YCr2Al20 (space group Fd-3m) (double counting: fixed, kelvin: 600, wavelength: 633) was studied in r2SCAN+DMFT at 600 K with a fixed double counting, paramagnetic, from the conductivity under 0.5 eV, where its DMFT plasma energy from the partial conductivity sum rule with a cutoff of 0.5 eV equals 5.50 eV. Within r2SCAN+DMFT at 600 K with a fixed double counting, paramagnetic, from the conductivity under 0.5 eV, tetragonal ZrMn₄Al₈ (space group I4/mmm, tetragonal) (double counting: fixed, kelvin: 600, wavelength: 633) is found to have a DMFT plasma energy from the partial conductivity sum rule with a cutoff of 0.5 eV of 4.00 eV.